DFT results

We ran HSE06 hybrid DFT on a (11-20)-oriented AgCo surface (No. 156) (5.4 Å thick) and found that its calculated band-gap energy is 0.00 eV.
When MoS3SeV (No. 6) is calculated with HISS, the calculated band-gap energy is 0.00 eV.
When a (001)-oriented Br4HgTl2 surface (No. 12) (14.8 Å thick) is calculated with HSE06 hybrid DFT, the calculated band-gap energy is 3.18 eV.
When a (100)-oriented Cl2I2MgRb2 surface (No. 139) (5.1 Å thick) is calculated with HSE06 hybrid DFT, the calculated band-gap energy is 4.58 eV.